Task: estimate the HSE06 result for monoclinic Zn₄SSeTe₂ (Cm) (ε_[010] = -1.5%, uniaxial).
Answer: mean atomic volume 25.0 Å³/atom

Q: What does HSE06 give for orthorhombic ordered Hg₀.₅Zn₀.₅Se (Pmc2₁)?
A: The mean atomic volume is 26.1 Å³/atom.